Calculated properties

We ran B2GP-PLYP-D3(BJ)//ωB97X-D3(BJ) on the gas-phase dissociative electron attachment e⁻ + Rh(MeCp)(C2H4)2 → Rh(C2H4)2⁻ + MeCp (remark: not checked against measurements) and found that its thermodynamic threshold (T = 0 K) is 2.52 eV.
We ran scalar-relativistic r²SCAN on a two-atom system of uncharged He and Mg in free space (lowest-energy state found, with respect to the isolated atoms) (remark: not checked against measurements) and found that its interatomic potential at 3.25 Å is 0.059 eV.
When aqueous [TeF(OH)3(H2O)] (distorted square pyramidal, singlet) is calculated with ωB97M-V/SMD//B3LYP-D4 with no outer waters, the WBI of the Te-F bond is 0.39, the lowest Wiberg index between tellurium and a hydroxo ligand is 0.62, the maximum Te–OH Wiberg bond index is 0.74 and the tellurium–water Wiberg bond order (WBO) is 0.09.
We ran PBEsol + Landauer transport on Mo at the hcp Ru Σ7(0001) twist boundary (substitutional solute on the Ru site, 2.26 atoms nm⁻²) (remark: the same calculation in r2SCAN missed its lab check on pure metals' clean boundaries; may not be converged) and found that its segregation-induced change in GB specific resistance is 0.038 fΩ m², its specific resistance is 0.663 fΩ m², its mean electron reflection probability is 52.6 % and its Landauer conductance per unit cross-sectional area is 0.7941 ×10¹⁵ S/m².
We ran HSE06 on Pca2₁ Hf₀.₅Zr₀.₅O₂ with 9.38% Be on cation sites, compensated by vacancies on 4.69% of O sites (at zero stress, single quasirandom Zr₁₅Hf₁₄Be₃O₆₁ supercell without domain walls, tensor axes: 1 long axis, 3 along P (P = 0 in fluorite)) (remark: not checked against measurements) and found that its C44 is 74 GPa, its C55 is 73 GPa and its C66 is 90 GPa.
We ran transition-state theory on HSE06-D3(BJ)//r²SCAN+rVV10 with a ωB97M-V cluster correction on the reaction SnH4(g) + H* → SnH3* + H2(g) (exchange with a surface group; the two bonds swap partners) at a surface Si atom that is rebonded to a step on H-passivated Si(001)-(2×1) with rebonded SB step edges (4.73 nm² supercell) (remark: not checked against measurements; a lower path may exist) and found that its log10 of the number of barrier crossings per second per free site from the gas at 1 Torr, 400 °C is -13.7, its log10 of the number of barrier crossings per second per free site from the gas at 1 Torr, 600 °C is -9.7, its log10 of the number of barrier crossings per second per free site from the gas at 1 Torr, 800 °C is -7.1, its log10 of the number of barrier crossings per second per free site from the gas at 1 Torr, 1000 °C is -5.3, its log10 k_ads→TS (k in s⁻¹) at 400 °C is -6.6 and its log10 k_ads→TS (k in s⁻¹) at 600 °C is -2.2.
We ran ωB97X-D3(BJ) on gaseous RuH(CO)⁻ (triplet, anion of: carbonylhydridoruthenium) (remark: a ground state's spin is unsure) and found that its ZPVE is 0.355 eV, its lowest harmonic frequency is 222 cm^-1 and its highest harmonic frequency is 1951 cm^-1.
We ran r2SCAN on Pca2₁ Hf₀.₅Zr₀.₅O₂ with 3.12% Mg on cation sites, compensated by vacancies on 1.56% of O sites (Zr₁₆Hf₁₅MgO₆₃ SQS (one configuration), (111) film strained biaxially by -1%, collective polarization reversal, anions crossing the cation planes, Pbcm-mediated) (remark: the same calculation in r2SCAN+rVV10 missed its lab check; real films switch at far lower fields) and found that its forward intrinsic coercive field (maximum-slope estimate from the switching path) is 16.1 MV/cm and its intrinsic coercive field from the maximum slope of the switching path, backward is 16.3 MV/cm.
We ran LC-ωPBE-D3(BJ)/SMD//B3LYP-D4 on hydrolytic Si–O cleavage facilitated by aqueous ethylenediamine in a Si(OH)₂F-OSi(OH)₃ cluster representing SiO₂ (3 extra explicit H2O, [etchant] = 1 M, associative alternative to the lowest pathway found) (remark: this method missed its lab check) and found that its activation free energy at 25 °C (largest rise from the reactants or any earlier minimum) is 45.8 kJ/mol.
When AlH(CH₃)₂Cl surface species on a RuAl(100) slab with aluminum termination is calculated with rev-vdW-DF2, the r(Al–Cl) within the adsorbate is 2.67 Å and the r(Al–H) within the adsorbate is 1.80 Å.
We ran PW6B95-D3(BJ)//ωB97X-D3(BJ) on the pre-abstraction complex for MoOCl₃ + CH₃ → MoOCl₂ + CH₃Cl (gas phase) (in the S = 1 spin state) (remark: not checked against measurements) and found that its ΔH_298 with respect to the isolated reactants is -40.0 kJ/mol.
We ran transition-state theory on r²SCAN+rVV10 on the reaction O-H* + ZnEt2 → O-ZnEt* + C2H6 (first ligand exchange) on hydroxylated (001) surface of monoclinic HfO₂, bearing 7.6 bridging OH groups per square nanometre (1.06 nm² supercell) (remark: this method missed its lab check on barriers) and found that its log10 k_ads→TS (k in s⁻¹) at 100 °C is 6.5, its log10 k_ads→TS (k in s⁻¹) at 200 °C is 7.8, its log10 k_ads→TS (k in s⁻¹) at 300 °C is 8.6 and its log10 k_ads→TS (k in s⁻¹) at 400 °C is 9.2.
We ran transition-state theory on r²SCAN+rVV10 on the reaction O-H* + Ru(chd)(CO)3 → O-Ru(CO)3(chd·H)* (Ru(chd)(CO)3 = tricarbonyl(1,3-cyclohexadiene)ruthenium) at a full inhibitor layer of butylphosphonic acid (bound by BuPO3H2 + OH* → PC4H10O3* + H2O; 3.4 per nm²), less one molecule per cell, on amorphous SiO₂ with 4.1×10¹⁴ OH/cm² (1.45 nm² supercell, gas pressure 10 Pa) (remark: not checked against measurements; one patch of a glass that a learned potential made; the slab has a lower form; with estimated vibrations) and found that its log10 of the pre-exponential factor for the reaction from the adsorbed state in s⁻¹ at 250 °C is 12.5 and its log10 of the surface reaction rate constant relative to the adsorbed state, k in s⁻¹, T = 250 °C is -12.3.
We ran ωB97M-V/SMD//B3LYP-D4 on the fifth transition state in the aqueous cleavage of the Si-N bond of Si(NH2)3-NHSiF3 (a cluster model of silicon nitride) by HF with H3O⁺ (3 further explicit waters, etchant at 1 mol/L, its parts already together, associative path; at this point: 2 H transfers) and found that its Wiberg index of the scissile Si–N bond to the leaving group is 0.40, its intrinsic atomic orbital (IAO) charge on the Si center is 1.79 e and its partial charge on the leaving nitrogen from intrinsic atomic orbital analysis is -1.01 e.
We ran G0W0@r²SCAN + r²SCAN+rVV10 relaxation energies on an yttrium atom occupying a molybdenum lattice site (Y(Mo)) in 2H-MoTe₂ in #194 (remark: a charge may not be stable; less sure for a partly filled d or f shell; not converged with the cell's size; not checked against measurements) and found that its (2−/3−) charge transition level above the VBM is 0.99 eV.
When the H interstitial at SiO₂/polar GaN interfaces (SiO₂ on N-face GaN(000-1), interface 2, 4.8 Å deep in the GaN, 1 N neighbours for q = +1, 3 Ga for q = -1) is calculated with HSE06 (remark: one site in one model; this method missed its lab check; includes rebonding), the ΔQ = (Σ m_i ΔR_i²)^½ between charge states +1 and -1 is 8.6 amu^½ Å.